{"compound": "alpha-GaN", "system": "N_{i}-P_{N} complex, defect charge of -1", "method": "r2SCAN meta-GGA", "remark": "such values missed their lab check", "N 1s E_B(defective) − E_B(pristine) in the initial-state picture for an atom 3.6 Å from the defect centre [eV]": -0.55, "N 1s E_B(defective) − E_B(pristine) in the initial-state picture for an atom 3.7 Å from the defect centre [eV]": -0.40, "N 1s E_B(defective) − E_B(pristine) in the initial-state picture for an atom 4.7 Å from the defect centre [eV]": -0.50}